compound; symmetry; theory; Fröhlich scattering fraction for electrons in the impurity-free crystal at room temperature [%]; ratio of the maximum n-type power factor along the best axis to the worst-axis power factor at the same carrier concentration (AMSET, 300 K); (S²σ)_max along the best-performing axis (n-type, T = 300 K, AMSET) [μW/(cm K²)]; electrical conductivity σ calculated with AMSET for 10¹⁹ cm⁻³ electron doping at room temperature [S/cm]; AMSET carrier mobility at an n-type doping level of 10¹⁹ cm⁻³ and T = 300 K [cm2/V·s]
Al2TeSe4; I4/m; AMSET without the carriers' screening of phonons (r²SCAN's bands fitted to HSE06's, with spin-orbit coupling); 95; 2.2; 8.9; 31; 19